DFT results

Calculations on Cu2F3 (C2/c) with HSE06 yield a highest Cu on-site moment magnitude within atom-centered spheres of 0.43 μB.